Calculated properties

Co2Si-type dinickel germanide
functional: r2SCAN
net spin moment: 0.00 μB per atom

monoclinic Ag1 H4 O4 Rb1 (No. 12)
functional: r2SCAN+rVV10
net spin moment: 0.00 μB per atom

monoclinic Ca1 Li3 N4 P1 Sr1 (No. 4)
functional: HSE06
net spin moment: 0.00 μB per atom

tetragonal hafnium disilicide (No. 129)
functional: r2SCAN
net spin moment: 0.00 μB per atom

monoclinic Ag₂₄CAs₇HS₃₁ (No. 8)
functional: r2SCANh
net spin moment: 0.00 μB per atom

orthorhombic C4 Nb3 Ti1 (No. 65)
functional: r2SCAN
net spin moment: 0.00 μB per atom

Ba3Al12Se20 (Pmn21)
functional: r2SCAN
net spin moment: 0.00 μB per atom

monoclinic Bi2 Ge1 O8 Te1 (No. 13)
functional: r2SCAN
net spin moment: 0.00 μB per atom

hexagonal scandium monogermanide (No. 194)
functional: PBEsol
net spin moment: 0.00 μB per atom

triclinic Cl10 Pt1 Sc6 (No. 2)
functional: r2SCAN+rVV10
net spin moment: 0.00 μB per atom

trigonal F6 Mg2 Sr1 (No. 162)
functional: r2SCAN
net spin moment: 0.00 μB per atom

orthorhombic Co1 Fe1 Si1 (No. 62)
functional: r2SCAN
net spin moment: 1.14 μB per atom

monoclinic Ni5 O15 Sb4 (No. 4)
functional: HSE06
net spin moment: 0.00 μB per atom

orthorhombic Ge1 In14 Mg9 S32 (No. 35)
functional: r2SCAN
net spin moment: 0.00 μB per atom

rhombohedral C9 F2 K1 Sc4 Zr6 (No. 166)
functional: r2SCAN+rVV10
net spin moment: 0.00 μB per atom

rhombohedral Bi12 Ir1 O24 Sc1 Y2 (No. 148)
functional: r2SCAN
net spin moment: 0.00 μB per atom